Calculated properties

Q: What does r²SCAN+U+rVV10 give for TlSrMnCl5 in C2/c?
A: The thallium electric field gradient (V_zz) is 14.0 ×10²¹ V/m², the electric field gradient asymmetry η at the thallium nucleus is 0.34, the strontium electric field gradient (V_zz) is -5.69 ×10²¹ V/m², the electric field gradient asymmetry η at the strontium nucleus is 0.06, the abs(C_Q) for Sr is 42.0 MHz and the position of the highest-frequency peak in the strontium NQR spectrum is 6.99 MHz.

Task: estimate the r2SCAN meta-GGA result for ZrPd8In2 in C2/m.
Answer: average Zr Bader charge 1.83 e, average Pd Bader charge -0.41 e and average In Bader charge 0.73 e